compound  symmetry  system  functional  theoretical band gap [eV]  measured
β-Ti3Au  Pm-3n  +2% biaxial (001) strain at constant perpendicular cell length  r²SCAN  0.00  unstrained Ti3Au (A15, Pm-3n): band gap 0 eV (a metal, no gap)
wurtzite aluminium nitride  P63mc  -  HSE06@PBE  5.54  band gap 6.23 eV (300 K)
BaAl4  I4/mmm  -4.5% biaxial strain in the (100) plane, other dimensions held  GGA-PBEsol  0.00  -
BaMg2Bi2  P-3m1  -  HSE06@PBE  1.23  -
MgSn3O4  Pm  at 2 GPa  GGA-PBE  0.88  -
BaCaHfTiO6  F-43m  on the lattice of BaSrHfTiO6  HSE06  3.94  -
rutile SnO2  P42/mnm  -3% uniaxial strain along [001], other dimensions held  LDA  1.50  unstrained SnO2 (tetragonal, P42/mnm): band gap 3.6 eV
ordered Hf0.125Ti0.875Si  Pm  -4.5% (001) biaxial strain  r²SCAN  0.00  -
ordered In0.25Ga0.5Al0.25Sb  Cm  -  HSE06@PBE  0.80  -
ordered Hf0.5Zr0.5O2  I41/a  +4.5% (001) biaxial strain  r²SCAN  3.92  -
ordered NiGe0.25Si0.75  R3  -1.5% biaxial (11-20) strain at constant perpendicular cell length  GGA-PBE  0.00  -
HfSiC2  P3m1  P3m1 order with 38% unlike pairs  HSE06@PBE  1.39  -
moly disulfide (MoS2)  -  2D form, +4% equibiaxial in-plane strain  HSE06  1.44  -
AgLiTa2O6  Cmmm  -  HSE06@PBE  3.52  -
AgInSn2  C2/m  -  r²SCAN  0.00  -
GeSi2N4  Pm  -2% (100) biaxial strain  HSE06@PBE  5.44  -
AlB3Sb4  Pmm2  -  HSE06  0.00  -
NaCuSe  P4/nmm  +1% uniaxial strain parallel to [110]  HSE06  1.25  -
ZrSSe  -  2D form  HSE06  1.34  -
B-alpha caesium tin iodide  -  -1.6% uniaxial strain parallel to [001]  HSE06  0.70  -
ordered Sc0.5Ga0.5N  R-3m  -  LDA  1.35  -
Ga3PAs2  P3m1  -  HSE06  1.39  -
ordered In0.75Ga0.25N  C2/m  +1.6% (001) biaxial strain  HSE06@PBE  0.96  -
Ga2AlAsSb2  P3m1  -  HSE06  0.92  -